| Formula | System | Method | Interatomic distance of the newly created Hf-H bond in the reaction product [Å] |
|---|---|---|---|
| α-cristobalite SiO2(101) with 4.9 single silanols per nm² | reaction O-Hf(OEt)3* → O-HfH(OEt)2* + MeCH=O (β-hydride elimination; following O-H* + Hf(OEt)4 → O-Hf(OEt)3* + EtOH; the grafted Hf is bonded to one O and one OH of the surface), 1.63 nm² cell | r2SCAN+rVV10 | 1.87 |